- cubic Ca6 N1 O1 Sb2 [Fm3̄m, cubic]: DFT-r2SCAN colour CIELAB (L*) 50, colour CIELAB (a*) -4, colour CIELAB (b*) -16, colour CIELAB (C*) 16
- tetragonal Al4 Fe1 Ni3 [P4/mmm, tetragonal]: DFT-r2SCAN colour CIELAB (L*) 73, colour CIELAB (a*) 4, colour CIELAB (b*) 4, colour CIELAB (C*) 6
- tetragonal Ac1 Ni1 Si3 [I4mm, tetragonal]: DFT-r2SCAN colour CIELAB (L*) 79, colour CIELAB (a*) 1, colour CIELAB (b*) -1, colour CIELAB (C*) 1
- tetragonal Pd5 S1 Sc1 [P4/mmm, tetragonal]: DFT-r2SCAN colour CIELAB (L*) 78, colour CIELAB (a*) 4, colour CIELAB (b*) 6, colour CIELAB (C*) 7
- orthorhombic Nb5 Si1 [Cmmm, orthorhombic]: DFT-r2SCAN colour CIELAB (L*) 81, colour CIELAB (a*) 1, colour CIELAB (b*) 7, colour CIELAB (C*) 7
- rhombohedral Ag1 S3 Sb2 Te1 [R3̄m, rhombohedral]: r2SCAN+rVV10 colour CIELAB (L*) 71, colour CIELAB (a*) -1, colour CIELAB (b*) -2, colour CIELAB (C*) 3
- LaSc2P3 [P-3m1]: DFT-r2SCAN colour CIELAB (L*) 68, colour CIELAB (a*) 0.00, colour CIELAB (b*) 1, colour CIELAB (C*) 1
- orthorhombic Cu1 Ge4 Hf1 Zr1 [Cmcm, orthorhombic]: DFT-r2SCAN colour CIELAB (L*) 79, colour CIELAB (a*) 1, colour CIELAB (b*) 4, colour CIELAB (C*) 4
- cubic Au1 Cu4 Ti1 [F4̄3m, cubic]: DFT-r2SCAN colour CIELAB (L*) 79, colour CIELAB (a*) 1, colour CIELAB (b*) -4, colour CIELAB (C*) 5
- tetragonal Al8 Ir1 La2 [P4/mmm, tetragonal]: DFT-r2SCAN colour CIELAB (L*) 82, colour CIELAB (a*) -2, colour CIELAB (b*) 1, colour CIELAB (C*) 3
- tetragonal Nb1 Se4 [P4/mcc, tetragonal]: DFT-r2SCAN colour CIELAB (L*) 67, colour CIELAB (a*) 2, colour CIELAB (b*) -4, colour CIELAB (C*) 4
- tetragonal Nb3 Rh1 Ta4 [P4/mmm, tetragonal]: DFT-r2SCAN colour CIELAB (L*) 82, colour CIELAB (a*) 2, colour CIELAB (b*) 10, colour CIELAB (C*) 10
- monoclinic Ir1 La4 Rh1 Te2 [P2/m, monoclinic]: r2SCAN+rVV10 colour CIELAB (L*) 69, colour CIELAB (a*) 2, colour CIELAB (b*) -7, colour CIELAB (C*) 7
- hexagonal Ga1 Mg5 [P6̄m2, hexagonal]: DFT-r2SCAN colour CIELAB (L*) 95, colour CIELAB (a*) -1, colour CIELAB (b*) 1, colour CIELAB (C*) 1
- orthorhombic Hf1 Ni1 Te1 [Cmcm, orthorhombic]: r2SCAN+rVV10 colour CIELAB (L*) 74, colour CIELAB (a*) -2, colour CIELAB (b*) 2, colour CIELAB (C*) 3
- Mo2CoPt [Pmmm]: DFT-r2SCAN colour CIELAB (L*) 84, colour CIELAB (a*) 1, colour CIELAB (b*) 2, colour CIELAB (C*) 2
- Mn4InGeC2 [P-6m2]: DFT-r2SCAN colour CIELAB (L*) 78, colour CIELAB (a*) 1, colour CIELAB (b*) 3, colour CIELAB (C*) 3
- tetragonal Ba2 Ni1 Zn4 [I4/mmm, tetragonal]: DFT-r2SCAN colour CIELAB (L*) 70, colour CIELAB (a*) 3, colour CIELAB (b*) -7, colour CIELAB (C*) 8
- orthorhombic As4 La3 Rh4 [Immm, orthorhombic]: DFT-r2SCAN colour CIELAB (L*) 74, colour CIELAB (a*) 1, colour CIELAB (b*) 1, colour CIELAB (C*) 2
- Y3IrCu3 [C2/m]: DFT-r2SCAN colour CIELAB (L*) 79, colour CIELAB (a*) 0.00, colour CIELAB (b*) 5, colour CIELAB (C*) 5
- orthorhombic Ag1 Ge1 Y2 [Amm2, orthorhombic]: DFT-r2SCAN colour CIELAB (L*) 74, colour CIELAB (a*) -1, colour CIELAB (b*) 8, colour CIELAB (C*) 8
- tetragonal La5 S1 Sb4 [I4/m, tetragonal]: r2SCAN+rVV10 colour CIELAB (L*) 66, colour CIELAB (a*) -1, colour CIELAB (b*) -2, colour CIELAB (C*) 2
- ScMg2Rh2 [Cmmm]: DFT-r2SCAN colour CIELAB (L*) 79, colour CIELAB (a*) 3, colour CIELAB (b*) 13, colour CIELAB (C*) 13
- tetragonal La2 Pt1 Zn7 [P4̄m2, tetragonal]: DFT-r2SCAN colour CIELAB (L*) 82, colour CIELAB (a*) 1, colour CIELAB (b*) 3, colour CIELAB (C*) 3